With transition-state theory on optB88-vdW//r²SCAN+rVV10, we obtain for the reaction C4H12NOSi* + H2 → C4H13NOSi + H* at a full inhibitor layer of bis(dimethylamino)dimethylsilane (bound by SiMe2(NMe2)2 + H* → SiC4H12N* + C2H7N; 2.0 per nm²) on amorphous TiO2 with 4.1 OH per nm² (1.46 nm² cell, gas at 10 Pa) (remark: r2SCAN+rVV10 missed its lab check on layers' densities and losses; one patch of a glass that a learned potential made; the loss may only thin the layer) a log₁₀ of the net reaction rate per surface site (s⁻¹) at 150 °C, side reactions ignored of -23.6, a log₁₀ of the net reaction rate per surface site (s⁻¹) at 250 °C, side reactions ignored of -17.3, a log₁₀ of the net reaction rate per surface site (s⁻¹) at 350 °C, side reactions ignored of -13.1 and a log₁₀ of the net reaction rate per surface site (s⁻¹) at 450 °C, side reactions ignored of -10.1.
Calculations on manganese at an interstitial site in alpha-germanium telluride with DFT-HSE06 (remark: a lower state may be missing; this method missed its lab check on levels) yield a zero-phonon line (ZPL) for hole capture at q = +1 of 0.48 eV, a relaxation energy for hole capture in charge state +1 of 0.13 eV, a mean phonon energy ħω for hole capture at q = +1 of 15 meV, a Huang–Rhys factor (lower bound) for hole capture in the +1 charge state of 9.0, a classical nonradiative hole-trapping barrier (defect charge +1 before capture) of 0.22 eV and a luminescence band maximum for radiative capture of a hole by the defect with charge +1 of 0.34 eV.
With DFT-r2SCAN, we obtain for the N-O pair (N off-centre on a vacant Ni site and O off-centre on a vacant Ni site) in NiAl [Pm-3m] (CsCl type structure, 108-site supercell) (remark: the two sharing one site, which wasn't tried, may be lower) a distance between the nitrogen and oxygen atoms in the most energetically favorable arrangement found of 2.72 Å.
With r²SCAN on r²SCAN+rVV10 geometries, we obtain for reacted SiCl4 (split into Cl3Si (on O) and Cl (on Mo)) on Mo(110) surface with a 1/2 ML (2×1) oxygen overlayer in threefold sites (at a coverage of 0.89/nm²) (remark: other products may be lower) a Φ (with adsorbate) of 4.91 eV.